[GGA-PBEsol] Sn3Si4C3 in No. 8: average volume per atom = 16.3 Å³ per atom
[r²SCAN+rVV10] HfZrTaTeSe5 in No. 8: average volume per atom = 25.3 Å³ per atom
[GGA-PBEsol] MoRu4Co in No. 187: average volume per atom = 13.2 Å³ per atom
[MACE-MPA-0 (machine-learned potential)] Sc3WHf3N8 in No. 166: average volume per atom = 11.9 Å³ per atom